First-principles data

Compound  Case  Theory  Remark  Result
the gas-phase reaction AlMe2(OiPr) + HF → AlMeF(OiPr) + CH4  -  PBE0-D3(BJ)  -  reaction enthalpy at 298 K -182.0 kJ/mol; reaction entropy at 298 K and 1 bar -17 J/(mol K)
Ag-substituted Al$_3$Ta(110) (Al-terminated, one Al → Ag, site depth 5.3 Å)  -  r²SCAN+rVV10 on rescaled rev-vdW-DF2 geometries  the same calculation in rev-vdW-DF2 missed its lab check on pure metals  substitution energy (Ag taken from solid Ag, Al returned to solid Al) 1.15 eV
gas-phase reaction HfCl3(O2CH) → HfHCl3 + CO2  -  transition-state theory on PBE0-D3(BJ)  not checked against measurements; the saddle lies below the separated products  log10 of the high-pressure rate constant in s⁻¹ (200 °C) -6.0; log10 of the high-pressure rate constant in s⁻¹ (300 °C) -2.6; log10 of the high-pressure rate constant in s⁻¹ (400 °C) -0.2
Si  interstitial zirconium, charge +2, spin 1, about C3v symmetry, nucleus: Si with 4 Si at 2.35 to 2.36 Å, 4.54 Å from the atom with the most spin, mean of 6 alike  hybrid DFT (HSE06)  -  net spin on the atom (in its Voronoi cell) 0.008 electrons; net s spin on the atom (in its PAW sphere) 0.002 electrons; net d spin on the atom (in its PAW sphere) 0.001 electrons